ordered PbS₀.₂₅Se₀.₂₅Te₀.₅ in #160, arsenic dopant on a sulfur site, 1 of 4 replaced / DFT (LDA) / lattice parameter a 4.340 Å / cell length c 42.98 Å / doped-site bond distance d_avg, averaged over the 6 nearest neighbours 2.948 Å / volume change per atom -0.299 %
B33 ZrNi in #63, (001)-oriented surface, 10.1 Å thick layer / DFT-PBE / near-Fermi-level density of states (DOS, window half-width ≈ 0.2 eV) 0.850 states/eV per atom
shandite-type Ni₃Sn₂S₂ in #166, tellurium dopant on a sulfur site, 1 of 8 replaced / SCAN (remark: doubtful: the cell isn't fully relaxed) / near-Fermi-level density of states (DOS, window half-width ≈ 0.4 eV) 0.450 states/eV per atom
bismuth(III) chloride (BiCl₃) in #221 / DFT-r2SCAN / lattice parameter a 5.394 Å / crystal density 3.337 g/cm^3 / mean nearest-neighbour (NN) spacing 2.697 Å / average distance from Cl to its 2 nearest neighbors 2.697 Å; vs expt.: BiCl3 (phase not stated): density = 4.75 g/cm³ (298 K)
ordered Ta₀.₅Nb₀.₅C in #166, (10-10)-oriented surface, 3.7 Å thick layer / DFT-PBE / surface energy 2.74 J/m²
Ga2AlPSb2 in P3m1, neutral Sb vacancy (next to 4 Ga), 24-atom cell / DFT-PBEsol / near-Fermi-level density of states (DOS, window half-width ≈ 0.4 eV) 0.159 states/eV per atom
KFe2As2 in I4/mmm, (101) surface, 7.2 Å film / DFT-PBE / near-Fermi-level density of states (DOS, window half-width ≈ 0.2 eV) 0.731 states/eV per atom / spin polarization near the Fermi level -49.19 % / max. atomic spin moment ms 2.167 μB
wurtzite zinc monosulfide, (10-10)-oriented surface, 9.8 Å thick layer / HSE06@PBE / CBM depth below vacuum 3.27 eV; vs expt.: ZnS (phase not stated): electron affinity = 3.9 eV (300 K)
orthorhombic NiGe in Pnma, (100) surface, 8.1 Å film / DFT (LDA) / E_vac − EF 4.65 eV
HfTi₂N₃ in #71, (001)-oriented surface, 18.3 Å thick layer / DFT-PBEsol / E_vac − EF 3.33 eV
ordered W₀.₅Mo₀.₅Te₂, two-dimensional structure / DFT-PBEsol / computed band-gap energy 1.07 eV
gallium sesquiselenide (Ga₂Se₃), thin (010)-oriented layer, thickness ≈ 12 Å, S substituted for the outermost Se / DFT-PBEsol / CBM depth below vacuum 4.17 eV